* clean (0001) facet of Co, reaction Ru(EtCp)2 → C14H17Ru* + H* (by C-H scission; Ru(EtCp)2 = bis(ethylcyclopentadienyl)ruthenium), lateral cell area: 0.84 nm²: optB88-vdW//r2SCAN+rVV10 (remark: r2SCAN+rVV10 missed its lab check on barriers; a lower, reacted state exists; crowded by its periodic images; the saddle may be that of another motion) energy barrier with respect to the adsorbed state 0.69 eV